r²SCAN+rVV10 gives P63mc BeO(10-10) on Pnma TcP3(100) an interfacial work of separation of 0.62 J m-2, a shortest interatomic distance across the interface of 1.85 Å and an interface dipole barrier of -0.93 eV. r²SCAN+rVV10 gives I4/mcm Zr2Ni(110) on top of Fd-3m Si(100) a shortest interatomic distance across the interface of 2.20 Å and an interface dipole barrier of -0.95 eV. r²SCAN predicts that WB deposited on SiGe(001) has an interfacial energy of 1.92 J m-2. r²SCAN+rVV10 gives Fm-3m Pd(111) on top of R-3c FeBO3(0001) a shortest interatomic distance across the interface of 2.11 Å and an interface dipole barrier of -0.90 eV. r²SCAN+rVV10 predicts that P63/mmc Sc2O2S(0001) on top of R3m InSe(0001) has an interfacial work of separation of 0.26 J m-2, a shortest interatomic distance across the interface of 3.22 Å and an interface dipole barrier of 0.09 eV. r²SCAN+rVV10 with HSE06 band edges gives Pm-3m RuAl(110)/F-43m LiAlSi(110) (remark: this method failed a lab check: a barrier's change between two metals on one substrate) an Ec − EF at the interface of 0.16 eV and an EF − Ev at the interface of 0.31 eV. r²SCAN+rVV10 predicts that F-43m AlP(100) on F-43m ZnS(100), fit 2 (remark: this method missed its lab check) has a ΔEc (AlP relative to ZnS) of -0.70 eV. HSE06 with spin–orbit coupling gives Al0.1875Ga0.8125N/Al0.375Ga0.625N on AlN(0001) a ΔEc (Al0.375Ga0.625N relative to Al0.1875Ga0.8125N) of 0.287 eV, a computed bandgap of Al0.1875Ga0.8125N of 3.693 eV and a computed bandgap of Al0.375Ga0.625N of 4.133 eV. r²SCAN with HSE06 band edges predicts that NbPtSi deposited on Ga2AsSb(110) (remark: this method failed its lab check) has an Ec − EF at the interface of -0.07 eV and an EF − Ev at the interface of 0.49 eV. r²SCAN+rVV10 with HSE06 band edges predicts that the P-4m2 InGaP2(100) [zincblende (110)]/Pnma GeSe(001) interface has a ΔEv (InGaP2 relative to GeSe) of 0.06 eV and a ΔEc (InGaP2 relative to GeSe) of 0.51 eV. r²SCAN predicts that RhGe deposited on ZnO(000-1) has an interfacial energy of 1.52 J m-2. r²SCAN+rVV10 predicts that Pm-3m LaAlO3(110) on I-42d SiO2(110) has a shortest interatomic distance across the interface of 1.63 Å.